Simulation summary

According to HSE, interstitial H in amorphous In-Sn oxide (In:Sn = 9:1) (remark: a learned potential made the glass; probably too shallow; leaves out levels buried in the valence band) has a standard deviation among sites of the filled Kohn-Sham level of hydrogen, charge state -1 of 0.22 eV. According to HSE06 (relaxed in HSE06), hydrogen interstitial defect in amorphous In-Mg-Zn oxide of metal composition In:Mg:Zn = 3:1:2 (remark: a learned potential made the glass; probably too shallow; leaves out levels buried in the valence band) has a standard deviation among sites of the filled Kohn-Sham level of hydrogen, charge state -1 of 0.13 eV.